Simulation summary

formula  case  functional  remark  result
Ge_Ta substitutional defect in amorphous Ta₂N  mean over sites  r²SCAN  not checked against measurements; a learned potential made the glass; only 1 site gave a value; sites were chosen for an easy hop of the host's atom  barrier to hop into a neighbouring Ta vacancy 0.15 eV
adsorbate-free Cu(100)  surface Cu atom (bonded to 8 Cu, and to O of the adsorbate; 0.1 Å above the adsorbate-free surface's top heavy atom; one of 4 alike) beside reacted O3 (split into O (on Cu) and O2 (on Cu)), coverage 0.99 per nm²  r2SCAN on r2SCAN+rVV10 geometries  other products may be lower  Bader charge of Cu (ground state) 0.24 e; Bader charge of Cu (with the core hole, counting its charge) 0.71 e